Rb4SiCN4 in C2/m was studied in r2SCAN, where its mean distance from the Rb site to its first shell of neighbours equals 3.074 Å.

ClIRb in Cm, #8 was studied in PBEsol, where its mean distance from the Rb site to its first shell of neighbours equals 3.510 Å.